{"formula": "Ca₂PI", "sg": "#166", "xc": "DFT-HSE06", "formation energy per atom [eV per atom]": -1.55}
{"formula": "A15 OsMo₃", "sg": "#223", "xc": "DFT-r2SCAN", "formation energy per atom [eV per atom]": 0.01}